First-principles data

RPBE//r2SCAN+rVV10 predicts that the reaction O-H* + CoCp(CO)2 → O-Co(CO)2* + CpH (CoCp(CO)2 = dicarbonyl(cyclopentadienyl)cobalt) on TiN(111), with a full layer of O in the places of the next N, and H on one O in three (0.93 nm² cell) (remark: not checked against measurements) has a net reaction energy with reactants and products at infinite separation of 1.20 eV.
rev-vdW-DF2//r2SCAN+rVV10 gives the reaction MoOCl4 → MoOCl4* (in which the surface's O-H bond parts) on amorphous HfO2 film surface with an areal OH density of 6.7/nm² (surface cell area 1.19 nm²) (remark: not checked against measurements; one patch of a glass that a learned potential made; other bonds change too) a reaction energy before product desorption, relative to the separated reactants of -1.95 eV.
optB88-vdW//r2SCAN+rVV10 gives the reaction O-H* + Cu(dmap)2 → O-Cu(dmap)* + Hdmap (Cu(dmap)2 = bis(1-dimethylamino-2-propoxo)copper) on methylated amorphous SiO2 as a model for SiOCH, with 2.8 Si–CH3 nm⁻² and 1.4 OH nm⁻² (surface cell area 1.45 nm²) (remark: not checked against measurements; one patch of a glass that a learned potential made; the slab may have a lower form) a reaction energy before product desorption, relative to the separated reactants of -1.37 eV, a net reaction energy with reactants and products at infinite separation of -0.16 eV and a by-product desorption energy of 1.20 eV.
rev-vdW-DF2//r2SCAN+rVV10 predicts that the reaction C4H11Si* → C4H9* + H2Si* at a full inhibitor layer of butylsilane (bound by SiH3(nBu) → SiC4H11* + ½ H2; 4.7 per nm²) on clean (110) facet of W (surface cell area 1.48 nm²) (remark: r2SCAN+rVV10 missed its lab check on layers' densities and losses; the products may lie far above their lowest places) has a reaction energy excluding product desorption of 1.58 eV.
optB88-vdW//r2SCAN+rVV10 predicts that the reaction TiI4 → TiI3* + I* at a full inhibitor layer of aniline (bound by aniline → C6H6N* + ½ H2; 1.9 per nm²), less one molecule per cell, on bare Ru(0001) (1.57 nm² cell) (remark: not checked against measurements; other bonds change too) has a reaction energy before product desorption, relative to the separated reactants of -4.99 eV.
rev-vdW-DF2//r2SCAN+rVV10 predicts that the reaction [C3H7O]* + Hf(NMe2)4 → NMe2* + [C3H7O]Hf(NMe2)3 (Hf(NMe2)4 = tetrakis(dimethylamido)hafnium) at a full inhibitor layer of isopropanol (bound by iPrOH → C3H7O* + ½ H2; 3.4 per nm²) on clean (111) facet of Cu (surface cell area 1.48 nm²) (remark: not checked against measurements) has a reaction energy before product desorption, relative to the separated reactants of -0.68 eV and a net reaction energy with reactants and products at infinite separation of -0.11 eV.